We ran PBEsol on manganese cobalt germanide (Mn2CoGe) (#216) (+1.5% [001] uniaxial strain, lateral dimensions fixed) (remark: doubtful) and found that its density of states within about 0.2 eV of the Fermi level is 0.833 states/eV per atom, its mean Fermi velocity is 1.234 10⁵ m/s, its spin polarisation near the Fermi level is 96.74 %, its largest spin moment on one atom is 2.680 μB, its energy relative to the unstrained cell is 2.087 meV/atom and its uniaxial stress, positive in tension is 3.953 GPa. We ran WC on TaCu3 intermetallic (#123) and found that its density of states within about 0.2 eV of the Fermi level is 0.580 states/eV per atom and its mean Fermi velocity is 5.185 10⁵ m/s. We ran LDA on tantalum vanadium carbide (Ta2VC2) (#166) and found that its density of states within about 0.2 eV of the Fermi level is 0.385 states/eV per atom. When Nb3RuMo4 intermetallic (#123) is calculated with r2SCAN, the density of states within about 0.2 eV of the Fermi level is 0.911 states/eV per atom. We ran HSE06 on HfP2S2Zr (#44) and found that its density of states within about 0.2 eV of the Fermi level is 0.119 states/eV per atom. When Nb3Ta4Mo (P4/mmm) is calculated with r2SCAN+SOC, the density of states within about 0.2 eV of the Fermi level is 1.204 states/eV per atom. We ran r2SCAN on Ag4Cd intermetallic (#71) (constrained to the Ag4Zn lattice) and found that its density of states within about 0.2 eV of the Fermi level is 0.255 states/eV per atom. When Sc2AlTl intermetallic (#225) is calculated with MS0, the density of states within about 0.2 eV of the Fermi level is 0.622 states/eV per atom and the mean Fermi velocity is 3.321 10⁵ m/s. When B11 AuTi is calculated with HISS, the density of states within about 0.2 eV of the Fermi level is 0.352 states/eV per atom and the mean Fermi velocity is 6.329 10⁵ m/s. We ran LDA on HfFeIrIn intermetallic (#216) and found that its density of states within about 0.2 eV of the Fermi level is 0.293 states/eV per atom and its mean Fermi velocity is 2.432 10⁵ m/s. When MgRhCu2 intermetallic (#119) is calculated with rSCAN, the density of states within about 0.2 eV of the Fermi level is 0.432 states/eV per atom and the mean Fermi velocity is 5.438 10⁵ m/s. When yttrium iron phosphide (YFe2P2) (#139) is calculated with HSE06, the density of states within about 0.2 eV of the Fermi level is 0.235 states/eV per atom. When Li7Sb (P-6m2) is calculated with r2SCAN+SOC, the density of states within about 0.2 eV of the Fermi level is 0.265 states/eV per atom. We ran HSE06 on CGe2PbSi2 (#44) (constrained to the SnSi2CGe2 lattice) and found that its density of states within about 0.2 eV of the Fermi level is 0.184 states/eV per atom. We ran r2SCAN on Au4Ag2ZnCd intermetallic (#139) (+3% [110] uniaxial strain, lateral dimensions fixed) and found that its density of states within about 0.2 eV of the Fermi level is 0.279 states/eV per atom, its energy relative to the unstrained cell is 5.468 meV/atom and its uniaxial stress, positive in tension is 3.250 GPa. When PPt5Si (#123) is calculated with BLYP, the density of states within about 0.2 eV of the Fermi level is 0.489 states/eV per atom. We ran LAK on BaSr2SnN (P4/mmm) and found that its density of states within about 0.2 eV of the Fermi level is 1.028 states/eV per atom. When MnPd5 intermetallic (#189) (under +6.75% shear between [1-100] and [11-20]) is calculated with HSE06 (remark: not the ground state), the density of states within about 0.2 eV of the Fermi level is 0.510 states/eV per atom, the spin polarisation near the Fermi level is -58.56 %, the largest spin moment on one atom is 4.472 μB, the energy relative to the unstrained cell is 10.96 meV/atom and the shear stress is 3.360 GPa. We ran HSE06 on WNi2Al (P4/mmm) and found that its density of states within about 0.2 eV of the Fermi level is 0.616 states/eV per atom and its mean Fermi velocity is 5.177 10⁵ m/s. We ran LAK on InGeSb2 (R-3m) and found that its density of states within about 0.2 eV of the Fermi level is 0.534 states/eV per atom and its mean Fermi velocity is 9.347 10⁵ m/s. When CaIrSn intermetallic (#129) (under 6 GPa pressure) is calculated with r2SCAN, the density of states within about 0.2 eV of the Fermi level is 0.434 states/eV per atom. When CaNiCu2 intermetallic (#160) is calculated with PBEsol, the density of states within about 0.2 eV of the Fermi level is 0.449 states/eV per atom and the mean Fermi velocity is 5.579 10⁵ m/s. When zirconium niobium tin antimonide (ZrNbSn2Sb2) (#99) (constrained to the ZrNbGe2Sb2 lattice) is calculated with PBEsol, the density of states within about 0.2 eV of the Fermi level is 0.290 states/eV per atom. When Mg2ZrAu4Ge (P4/mmm) is calculated with r2SCAN, the density of states within about 0.2 eV of the Fermi level is 0.368 states/eV per atom.